First-principles data

Zr3Co3Zn2Hg in Amm2 ((001)-plane biaxial strain: -4.5%, cell clamped out of plane) was studied in SevenNet-l3i5 (machine-learned potential), where its strain energy E_s equals 68.56 meV per atom and its average in-plane stress (tensile positive) equals -16.81 GPa. Within SCAN+rVV10, Fe4CoSn2 in R-3m (at 6 gigapascals) is found to have a DOS within ~0.2 eV of E_F of 0.456 states/eV per atom, a spin polarization near the Fermi level of -30.35 % and a largest on-site spin moment of 2.768 μB. Within HSE06, ZrRu5Si4 in P4/mmm (+3.38% [001]/[100] shear strain) is found to have a calculated energy band gap of 0.0 eV. Within r²SCAN, Cd6MgZnS6Se2 in Fmm2 is found to have an a of 8.277 Å, a b-axis length of 8.278 Å, a unit cell dimension c of 23.42 Å, a crystallographic density D_x of 4.614 g/cm3, a mean nearest-neighbour distance of 2.497 Å and a minimum first-shell distance around Zn of 2.367 Å.